r2SCAN+rVV10 run on one H2 molecule on free-standing monolayer 1H-MoSe2 with a vacancy of one Mo and three of its Se neighbours (cut from the upper face), in the upper-side physisorption well (remark: the defect has reconstructed, with an atom moved to another site; the molecule can also react with the sheet) finished: r(H-H) of the molecule = 0.745 Å, maximum displacement magnitude u_max among sheet atoms = 0.01 Å, total spin magnetic moment = 0.00 Bohr magnetons